Task: estimate the DFT (LDA) result for Ru3Co2Al5 intermetallic (P2/m).
Answer: average DOS within approximately ±0.4 eV of the Fermi level 0.705 states/eV per atom

Task: estimate the PBEsol+DMFT result for the (010) surface of Mn6Co5Ga intermetallic (Cmmm) (6.0 Å thick layer).
Answer: largest local d moment surviving at long times in the paramagnet 3.687 μ_B and maximum instantaneous local moment of a d shell 3.808 μ_B

Q: What does r²SCAN+SOC give for ScPd2AgGa2 intermetallic (P-3m1)?
A: The average DOS within approximately ±0.4 eV of the Fermi level is 0.424 states/eV per atom.

Q: What does HSE12s give for magnesium nickel silicide (MgNiSi) (Pnma)?
A: The calculated electronic band gap is 0.00 eV.

Task: estimate the DFT-HSE06 result for Pd substituting for Mg in MgAl2O4 (I41/amd) (1 in 4) (remark: doubtful: the run may have ended in a false, metastable or unconverged electronic or spin state).
Answer: calculated largest energy gap near the Fermi level 2.060 eV and calculated energy of the lowest unoccupied state relative to the highest occupied state 0.000 eV

Task: estimate the r²SCAN+rVV10 result for a neutral Ti-on-Al antisite (5-fold site) in Ti2CoCu3Al2 (Pm) (32-atom cell, from the pure elements).
Answer: defect formation energy 0.21 eV

Q: What does SCAN+rVV10 give for TiSe3 (titanium triselenide) (P21/m) (remark: doubtful: it includes the strain energy of another functional's geometry)?
A: The formation energy is -0.94 eV/atom.

Task: estimate the r²SCAN+SOC result for MgHfZn (P4/nmm) (remark: doubtful: it includes the strain energy of another functional's geometry).
Answer: formation energy -0.12 eV/atom

Task: estimate the DFT-PBEsol result for tantalum niobium antimonide (TaNb14Sb) (P4/mmm).
Answer: average DOS within approximately ±0.4 eV of the Fermi level 1.155 states/eV per atom

Task: estimate the r²SCAN+SOC result for As on the Sn site (site 2 of 4) in Au5GaSn4 intermetallic (P1) (on 1 of 12 sublattice sites).
Answer: average DOS within approximately ±0.4 eV of the Fermi level 0.381 states/eV per atom

Task: estimate the DFT (LDA) result for P on the As site in Sc4SiAsS2 (P2/m) (on 1 of 4 sublattice sites).
Answer: average DOS within approximately ±0.4 eV of the Fermi level 0.301 states/eV per atom

Task: estimate the DFT-r2SCAN result for the (010) surface of Sr2GeO4 (Fddd) (7.8 Å film).
Answer: IP 5.56 eV